DFT results

With GFN1-xTB (tight binding), we obtain for a neutral missing sulfur atom (site 2 of 3) in a sheet of ordered PtS$_{0.75}$Se$_{1.25}$ (36-atom cell) a calculated largest spacing between adjacent energy levels near the Fermi level of 0.551 eV and a calculated electronic gap between occupied and empty levels of 0.551 eV. Calculations on zirconium on the titanium site in MgTi$_2$Nb in P4/mmm, no. 123 (1 in 16) with HISS yield a N(E) within ~0.4 eV of E$_F$ of 0.900 states/eV per atom.